Formula	System	Method	Remark	Lower limit of log10 of the uptake rate on Ru(0001) over that on TiO2 (250 °C)	Lower limit of log10 of the uptake rate on Ru(0001) over that on TiO2 (350 °C)	Upper limit of log10 of the uptake rate on Ru(0001) over that on TiO2 (250 °C)	Upper limit of log10 of the uptake rate on Ru(0001) over that on TiO2 (350 °C)
pristine Ru(0001) compared to a-TiO₂ with a surface OH density of 4.1 per nm²	initial uptake of tricarbonyl(trimethylenemethane)ruthenium after the inhibitor trimethoxy(propyl)silane (100 Pa; a layer with a one-molecule gap in each cell wherever it stays), under 10 Pa of precursor	transition-state theory on optB88-vdW//r2SCAN+rVV10 (no better than guessing on published processes)	r2SCAN+rVV10 missed its lab check on sticking probabilities; first steps on ideal surfaces, not a film's selectivity; one patch of a glass that a learned potential made; the limits are for a further step that takes 1 s or no time; this approach missed its lab check on selectivity; uptake on Ru(0001) may be too high	7.8	7.3	9.6	10.9